Computed values

Formula & Symmetry & Method & Remark & E_mix (ref. Cs4WSeO6 and Rb4WSeO6, both P3) [meV atom⁻¹] \\
\hline
Cs3RbWSeO6 & P3 & DFT (PBE) & doubtful: it includes the strain energy of another functional's geometry & 2.939 \\